Formula  Symmetry  Method  K0 [GPa]
NaLiAg2HfS4  No. 111  DFT-PBEsol  32